Simulation summary

CaPdNiP2 (space group I-4m2) | r²SCAN | ρ(300 K): 19.5 micro-ohm cm
Ga2Sc2BN5 (space group Imm2) | DD-RSH-CAM | theoretical minimum vertical band gap: 3.488 eV
HfTi2V6Mn3 (space group Immm) | r2SCAN-L (remark: doubtful: it includes the strain energy of another functional's geometry) | energy relative to the composition-weighted average of TiV2Mn and HfV2Mn in their Immm forms: 3.819 meV atom⁻¹
KNa4Br5 (space group R-3m), on the lattice of KNa4Cl5 | PET-MAD-S 1.6 (machine-learned potential) (remark: without LO-TO splitting) | highest optical phonon frequency at Γ: 248 cm⁻¹
CuAuGaBO4 (space group I-4) | HSE (remark: doubtful) | theoretical band gap: 0.72 eV
CuCd2GaSe4 (space group I-4) | HSE12s (remark: without LO-TO splitting) | highest optical phonon frequency at Γ: 249 cm⁻¹
Sr2LaCu (space group P4mm) | GGA-PBEsol (remark: without LO-TO splitting) | highest optical phonon frequency at Γ: 111 cm⁻¹
NbCuAl (space group P63/mmc) | LDA | cell volume per atom: 14.4 Å³/atom
ZrSc2Al9 (space group P-3m1) | LDA | density of states N(E) averaged over approximately E_F ± 0.4 eV: 0.331 states/eV per atom
RbSrSb (space group P4/nmm), on the lattice of RbSrAs | WC | theoretical minimum vertical band gap: 1.542 eV
In2MnCdF6 (space group Fm-3m), on the lattice of In2MnZnF6 | GGA-PBEsol | net magnetic moment μ: 0.50 Bohr magnetons per atom
CdGeO3 ilmenite (space group R-3) | r2SCAN+D3(BJ)-ATM | theoretical band gap: 2.36 eV
Hf2Zr2CN3 (space group P4/mmm) | GGA-PBEsol | bulk modulus K: 270 GPa
CsAgSe (space group P4/nmm) | r2SCANh | theoretical minimum vertical band gap: 1.776 eV
InGaSeTe (space group P3m1), -1.5% biaxial strain in the (0001) plane | MACE-MPA-0+D3(BJ) (machine-learned potential) (remark: without LO-TO splitting) | highest optical phonon frequency at Γ: 249 cm⁻¹
NaICl2 (space group C2/c), +2% biaxial strain in the (001) plane | PBE0 (remark: without LO-TO splitting) | highest optical phonon frequency at Γ: 271 cm⁻¹
CdAsS2Br (space group C2/m) | r2SCAN+D4 | theoretical minimum vertical band gap: 1.291 eV
RbCs2Bi (space group Fm-3m) | PET-OMAD-S (machine-learned potential) | E_form: -0.32 eV atom⁻¹
LuSc3O6 (space group R-3) | WC (remark: doubtful: it includes the strain energy of another functional's geometry) | E_form: -3.65 eV atom⁻¹
InAl4P3As2 (space group R3m) | PBEsol+D3(BJ) (remark: doubtful: it includes the strain energy of another functional's geometry) | E_form: -0.37 eV atom⁻¹
BiSb3S4Te2 (space group Cm) | PET-OMAD-S+D3(BJ) (machine-learned potential) | E_form: -0.33 eV atom⁻¹
TlCoCl3 (space group P63/mmc), -0.8% biaxial strain in the (10-10) plane | PBEsol+DMFT | max. long-lived d moment (PM state): 2.836 μB | largest equal-time local magnetic moment of any d shell: 2.866 μB
Y4Te3Se2S2 (space group C2) | TM | E_form: -1.73 eV atom⁻¹
NiGaO3 (space group P63/mmc), +1% biaxial strain in the (11-20) plane | HSE | net magnetic moment μ: 0.20 Bohr magnetons per atom
Ca3SnGe2Te6 (space group P1) | PET-MAD-S 1.6 (machine-learned potential) | bulk modulus K: 34 GPa
Ti2Al (space group P63/mmc) | SCAN+rVV10 | density of states N(E) averaged over approximately E_F ± 0.2 eV: 1.032 states/eV per atom
In2GaN2As (space group P3m1) | SCAN | density of states N(E) averaged over approximately E_F ± 0.2 eV: 0.082 states/eV per atom
cristobalite-type BAsO4 | GGA-PBEsol | theoretical minimum vertical band gap: 4.843 eV
Zr3P2O3 (space group Cmcm) | SevenNet-l3i5 (machine-learned potential) | lowest zone-center optical phonon frequency (negative if imaginary): -265.3 cm⁻¹
YNbO4 (space group Cmmm) | r2SCAN+D3(BJ) | electron effective mass: 0.89 m0
Zr3GeO8 (space group I-42m) | r²SCAN | lowest zone-center optical phonon frequency (negative if imaginary): 133.5 cm⁻¹ | mean clamped-ion dielectric constant: 4.784 | static refractive index n(0) averaged over directions: 2.187 | birefringence n_∥ − n_⊥ relative to the optic axis: -0.086
La2Cu (space group I4/mcm) | MS0 | density of states N(E) averaged over approximately E_F ± 0.2 eV: 1.133 states/eV per atom